Computed values

formula  system  theory  remark  stable charge across the gap of amorphous InGa3Zn2O8 [e]
oxygen vacancy (V_O) close to the interface between amorphous HfO2 and amorphous InGa3Zn2O8  a-HfO2 side, 4.2 Å from interface 2, site with 3 Hf nearest neighbors  r2SCAN meta-GGA  one site in one model; shallow levels aren't counted; a lower structure may be missing  2